Simulation summary

1. tetragonal BaTiO3 (P4mm, tetragonal), boron interstitial, atoms exchanged with reservoirs of the pure elements: rev-vdW-DF2 with HSE06 band edges (remark: the perfect host is probably unstable at 0 K; a lower state may be missing; not checked against measurements) formation energy with Fermi level in mid gap -2.02 eV, most stable charge with Fermi level in mid gap 3 e
2. zinc-blende GeSi (F-43m), Nb on Ge's site, with the pure elements as reservoirs: rev-vdW-DF2 with HSE06 band edges (remark: not checked against measurements) formation energy with Fermi level in mid gap 3.09 eV, most stable charge with Fermi level in mid gap -1 e